Computed values

| compound | case | functional | remark | log10 of the uptake rate on Cu(111) over that on SiO2 (150 °C) | log10 of the uptake rate on Cu(111) over that on SiO2 (250 °C) | log10 of the uptake rate on Cu(111) over that on SiO2 (350 °C) |
|---|---|---|---|---|---|---|
| bare copper(111) versus amorphous SiO2, OH coverage 4.1 nm⁻² | initial uptake of tetrakis(dimethylamido)molybdenum with no inhibitor, P_prec = 10 Pa | transition-state theory on rev-vdW-DF2//r2SCAN+rVV10 (no better than guessing on published processes) | this method missed its lab check on sticking probabilities; first steps on ideal surfaces, not a film's selectivity; one patch of a glass that a learned potential made; the slab has a lower form; this approach missed its lab check on selectivity; uptake on Cu(111) may be too high; uptake on SiO2 may be too high | -1.6 | -2.8 | -3.6 |